Br6 Na2 Rb1 U1 in #146 by r²SCAN+U → other spins edge below the valence band top 2.38 eV, other spins edge above the conduction band bottom 0.20 eV